- CF adsorbed on bare W(110), coverage 0.88 per nm², intact: RPBE shortest bond from adsorbate C to surface W 2.10 Å